First-principles data

* the reaction Zn(C2H5)2* → Zn(C2H5)* + C2H5* on Mo(110) precovered with 10.7 F per nm², 1.12 nm² cell: harmonic transition-state theory on r²SCAN+rVV10//rev-vdW-DF2 (remark: the same calculation in rev-vdW-DF2 missed its lab check on clean surfaces' barriers; the layer rearranges into a higher form than its reference, and a lower one may exist; an adsorbed state may be short-lived; the layer has a lower arrangement that the search missed; no saddle, as the path falls straight to the products; may be too fast, as any rise to the separated fragments isn't counted) log10 of the forward rate constant in s⁻¹ at 200 °C 10.6, log10 of the forward rate constant in s⁻¹ at 300 °C 10.9, log10 of the forward rate constant in s⁻¹ at 400 °C 11.1
* scission of surface-bound CHCHC into surface-bound CHC and CH on Ir(100): harmonic transition-state theory on optB88-vdW//rev-vdW-DF2 (remark: the same calculation in rev-vdW-DF2 missed its lab check on barriers) log10 of the forward rate constant in s⁻¹ at 200 °C 2.7, log10 of the forward rate constant in s⁻¹ at 300 °C 4.5, log10 of the forward rate constant in s⁻¹ at 400 °C 5.8, log10 of the backward rate constant in site⁻¹ s⁻¹ at 300 °C and unit coverages -2.6
* (CH3)2NNH2* → CH3N(CH2)NH2* + H* on Ru(0001) precovered with 9.8 O/nm², 1.02 nm² surface supercell: harmonic transition-state theory on RPBE//rev-vdW-DF2 (remark: may be too fast, as any rise to the separated fragments isn't counted) log10 of the forward rate constant in s⁻¹ at 200 °C 3.4, log10 of the forward rate constant in s⁻¹ at 300 °C 5.2, log10 of the forward rate constant in s⁻¹ at 400 °C 6.5
* reaction Rh(acac)(CO)2* → Rh(CH3C(O)CHC(CH2)O)(CO)2* + H* on Rh(211) precovered with 11.2 H per nm², 1.78 nm² cell, acac: acetylacetonate: harmonic transition-state theory on optB88-vdW//rev-vdW-DF2 (remark: the same calculation in rev-vdW-DF2 missed its lab check on clean surfaces' barriers; the barrier may be too high, as the path starts above the reactants' lowest state; may be too fast, as any rise to the separated fragments isn't counted) log10 of the forward rate constant in s⁻¹ at 200 °C 3.7, log10 of the forward rate constant in s⁻¹ at 300 °C 5.1, log10 of the forward rate constant in s⁻¹ at 400 °C 6.2, log10 of the reactive sticking coefficient at 300 °C, neglecting site blocking by the layer 0.0